Li2PdIn [No. 216], -1% [111] uniaxial strain by RPBE => electronic DOS g(E_F) 0.390 states/eV per atom, Fermi velocity averaged over the Fermi surface 8.630 10⁵ m/s, ΔE vs. the undeformed cell 0.452 meV per atom, σ_uniaxial (tensile > 0) -0.891 GPa
Mo2Ru [No. 225] by SevenNet-l3i5 (machine-learned potential) => atomic volume 18 Å3/atom
MgZnO2 [P-6m2], -0.8% uniaxial strain along [0001] by GW (G₀W₀@PBEsol) => calculated energy gap 3.0 eV; vs experiment: Mg0.5Zn0.5O (alloy): band gap 4.5 eV (film)
SnSi3 [No. 115], -1% (110) biaxial strain by DFT (PBE) (remark: doubtful: the gap is so narrow that the bands may be inverted) => electron effective mass m* 0.26 m_0